| Formula | Symmetry | System | Method | Remark | Result |
|---|---|---|---|---|---|
| the reaction MoH2(cyclo[CCHCHCHCH])(Cp)* → MoH2(Cp)* + cyclo[CCHCHCHCH]* on Mo(111) | - | - | rev-vdW-DF2 | this method puts whole depositions too far uphill | surface reaction energy ΔE, each adsorbate in its own cell -0.23 eV |
| α-quartz SiO2 | P3221 | As on Si's site next to interstitial O, charge +1, C1 symmetry, local vibrational mode: the only one, in a phonon gap | r²SCAN | its lab check passed, but had no case like this | ω_harm 968 cm^-1; ¹⁸O-labelled mode wavenumber in the harmonic approximation (label replacing the ¹⁶O of the defect) 952 cm^-1; harmonic vibrational frequency with one ¹⁶O atom 1.47 Å from the defect's O replaced by ¹⁸O 939 cm^-1 |
| one Sr atom on unsupported monolayer h-BN with a four-atom pore (one B and its three neighbours missing) | - | - | RPBE on r2SCAN+rVV10 geometries | not checked against measurements | activation energy for penetration of the sheet from the site where it lands 1.78 eV |
| H-containing amorphous SiBCN (8 at.% H, simulated as Si28B24N54C8H10) | - | reaction B-N + H2O → B-OH + H-N of one molecule with one B-N bond, one bond picked for low ETS, r = 1.46 Å, attacked B coordination: 2 N + 1 C, leaving N coordination: 1 B + 2 Si at 109°/114° to the bond | r2SCAN on r2SCAN+rVV10 geometries | the same calculation in r2SCAN+rVV10 missed its lab check on reaction energies; the glass is a bond-switching model; this glass's gap and easiest reactions may be those of defects; the attacked bond doesn't fully break | E(product) − E(empty glass) − E(free molecule) -0.75 eV |
| the hcp Ru(0001) / about 10 Å of melt-quenched Ta3SiN2 / hcp Ru(0001) junction | - | the lowest in energy of 3 small samples, listed from the bottom up, close-packed rows parallel | RPBE | the same calculation in r2SCAN missed its lab check; a learned potential made the glass | lowest unrelaxed work of separation among the cuts 3.98 J m⁻²; work of separation with relaxation, at the weakest rigid cut 3.58 J m⁻²; unrelaxed work of separation of the lower Ru/Ta3SiN2 interface 3.98 J m⁻²; unrelaxed separation work between the Ta3SiN2 and the overlying Ru 4.39 J m⁻² |
| one additional Cu atom in an amorphous SiOₓ network with x = 1.5 | - | averaged over the lowest-energy site in each cell | DD-PBE0 on r2SCAN geometries | not checked against measurements; the glass is a bond-switching model | donor level (+/0) above Ev 3.18 eV; acceptor level (0/−) above Ev 3.65 eV |
| Ruddlesden-Popper Sr2TiO4 | - | (001) film at -0.5% biaxial strain, space group I4/mmm | r2SCAN+rVV10 | not checked against measurements | ΔE_strain relative to the unstrained structure 4.2 meV per formula unit; mean biaxial stress (negative if compressive) -1.5 GPa |
| clean Si(001)-(2×1) with one subsurface Ga atom just below the reaction site | - | reaction SiH4(g) → SiH3* + H* (dissociative adsorption) at the two atoms of one dimer (bare Si and bare Si), 2.36 nm² surface cell | RPBE//r2SCAN+rVV10 | not checked against measurements | precursor-state adsorption energy before reaction (negative = bound) 0.02 eV; ΔE_rxn from the separated reactants to the product -1.65 eV |
| clean (10-10) facet of AlN | - | etch step ClF3(g) → ClF (on 1 N) + 2 F (each on 1 Al) (ClF3 breaking its Cl-F bond), 0.93 nm² surface cell | r2SCAN+rVV10 | charges from the smooth valence density | net charge of the gas-derived atoms from Bader analysis of the adsorbed product state -1.69 e |
| Si-O bond breaking by H2O in the water-solvated SiF3-OSiF3 cluster model of SiO2 | - | associative mechanism in pure water, 3 extra explicit H2O, alternative to the lowest-energy path found | LC-ωPBE-D3(BJ)/SMD//B3LYP-D4 | this method missed its lab check; rough, as a constrained structure stands in for a saddle | Gibbs energy of activation at 25 °C taken as the largest increase from the reactants or any preceding minimum 34.8 kJ/mol |
| zircon-type hafnium silicate | - | Vac_O defect, spin magnetic moments of 0 and 1 μB in charge states +2 and +1, respectively | r²SCAN | one charge is never the lowest (negative U); such energies were too low in their lab check | vertical photoluminescence energy for electron capture at charge +2 1.18 eV; vertical absorption energy for exciting an electron from the defect at charge +1 to the conduction band 5.82 eV; vertical photoluminescence energy for hole capture at charge +1 0.18 eV; optical ionization energy (vertical) for hole detrapping from charge +2 4.82 eV |
| gaseous CrO2(NH2)2 | - | - | PBE0-D3(BJ) | - | permanent dipole moment 3.04 D; orbital energy of the HOMO -7.38 eV; calculated HOMO–LUMO gap 4.57 eV; zero-point energy (ZPE) 151.3 kJ/mol; entropy at 298 K and standard pressure 340 J/(mol K); strongest IR band position (harmonic) 177 cm^-1 |
| gaseous ZrCl(OH) | - | name: chloro(hydroxo)zirconium | PBE0-D3(BJ)//ωB97X-D3(BJ) | not checked against measurements; a ground state's spin is unsure; not a one-electron transition, so may not be a spectrum's first strong band | IP_vert 7.01 eV |
| CH3CH* + O* → CH2CH* + OH* on Ru(10-11) | - | - | rev-vdW-DF2 | - | C-H bond length in the transition state (breaking bond) 1.45 Å; H···O distance in the TS geometry (bond making) 1.35 Å; TS imaginary mode frequency with a frozen slab (absolute value) 1483 cm^-1; q_Bader(ads) at the TS -1.07 e; ΔZPE‡ (forward) -0.15 eV |
| wurtzite gallium nitride | - | Si_Ga–Vac_Ga center, charge -2, atom: N with 3 Ga at 1.84 to 1.85 Å, 2.1 Å from the defect | r²SCAN | - | N Bader charge q (ground state) -1.58 e; defect-induced change in the Bader charge on nitrogen 0.03 e |
| interstitial H in amorphous InGaZnO4 (cooling rate of 3 × 10¹² K/s) | - | site-averaged value | r²SCAN | a learned potential made the glass; probably too shallow; leaves out levels buried in the valence band, so may be too shallow | EKS − E_CBM for the occupied H level, q = -1 -1.01 eV |
| interstitial H in a stack of amorphous HfO2 between TiN(001) electrodes | - | 3.2 Å inside the electrode from interface 1, 8.6×10¹³ per cm² | PBEsol | one site in one model; only its sign was checked against measurements | change in electron barrier height, ΔΦB,n (positive = higher EWF) 0.00 eV |
| gaseous Ru(tBu-dad) | - | name: (1,4-di-tert-butyl-1,4-diazabutadiene)ruthenium | ωB97X-D3(BJ) | a ground state's spin is unsure | zero-point energy correction 7.842 eV |
| one Mg atom on free-standing monolayer 1H-WSe2 with one Se vacancy in the upper face | - | at the transition state for passing through | r2SCAN+rVV10 | the top is a crossing of two electronic states | height above the mid-plane of the sheet -0.63 Å; Bader charge on the Mg atom 1.60 e; Mg magnetic moment (Hirshfeld) 0.10 μ_B; net spin moment 2 μ_B; d_min(Mg–Se) 2.31 Å; d_min(Mg–W) 2.53 Å |
| Ru(PF3)2* → Ru(PF3)* + PF3* on Ru/Si-terminated RuSi(110) with the CsCl structure | - | - | harmonic transition-state theory on RPBE//rev-vdW-DF2 | an earlier saddle may be higher | log10(k1/s⁻¹), forward step, T = 200 °C -0.6; log10(k1/s⁻¹), forward step, T = 300 °C 1.8; log10(k1/s⁻¹), forward step, T = 400 °C 3.4; log10 of the reverse rate coefficient in s⁻¹ per surface site at 300 °C, for unit coverages of the reacting species 3.8 |
| hydrogenated amorphous silicon carbide (SiC:H) with 42% H (modelled as Si40C44H60) | - | reaction Si-CH3 + H2 → Si-H + CH4 of one molecule with one Si-CH3 bond, at one 1.89 Å bond picked for a low transition state, with the attacked Si bonded to 3 C and 1 Si, and the leaving C to 3 H and 1 Si at angles of 107°, 107° and 119° to the bond | rev-vdW-DF2 on r2SCAN+rVV10 geometries | barely checked against measurements; the glass is a bond-switching model; other bonds change too; probably about 0.2 eV too low, to judge by coupled cluster on molecules | TS energy (relative to the isolated molecule and bare glass) 2.58 eV; barrier to reaction from the molecule's energetically most favourable state beside the bond 2.22 eV |
| gaseous MgH2 | - | name: magnesium dihydride | B2GP-PLYP-D3(BJ)//ωB97X-D3(BJ) | not checked against measurements; the ion is at best metastable | adiabatic electron affinity 0.04 eV; negative-ion vertical detachment energy 0.55 eV |
| (Mg, Hf)-codoped GaN in the rocksalt structure (4.17% and 4.17% of cation sites, respectively) | - | fully relaxed, single Ga44Mg2Hf2N48 SQS | LDA | the same calculation in r2SCAN+rVV10 missed its lab check | energy relative to the wurtzite-type (B4) structure 742.7 meV per formula unit |
| reaction Ir(EtCp)(cod)* → Ir(EtCp)* + cod* on Ir(111) precovered with 7.4 O per nm² | - | 1.61 nm² cell, cod: 1,5-cyclooctadiene | harmonic transition-state theory on r2SCAN+rVV10//rev-vdW-DF2 | the same calculation in rev-vdW-DF2 missed its lab check on clean surfaces' barriers; DFT didn't follow the whole path; may be too fast, as any rise to the separated fragments isn't counted | log₁₀ of the reaction probability per gas-surface collision at 300 °C, without blocking by the layer -6.6 |